Crystal; Case; Theory; Working capacity ΔN [mmol/g]
SiO₂ molecular sieve with the ATO structure at 4 bar and 370 K; 20% Xe in Kr, desorption at 0.02 bar; VASP (PBE-TS); 0.664